| Crystal | System | Method | Remark | Quadrupole coupling constant e²qQ/h of ⁷⁵As [MHz] | net spin within the atom's Voronoi cell [electrons] |
|---|---|---|---|---|---|
| zincblende gallium arsenide | (N_{As}–O_{As}) defect complex, charge 0, spin 1/2, about Cs symmetry, nucleus: As with 4 Ga at 2.45 to 2.48 Å, 5.65 Å from the atom with the most spin | r2SCAN on HSE06 geometries | this charge is never the stable one | 17.7 | 0.017 |